Within r2SCAN+rVV10, BiSb₃Te₆ (R3m) is found to have a formation energy of -0.2 eV atom⁻¹. Sc₃Mg₃In₂ (R3m) was studied in r2SCAN+rVV10, where its formation energy equals -0.3 eV atom⁻¹.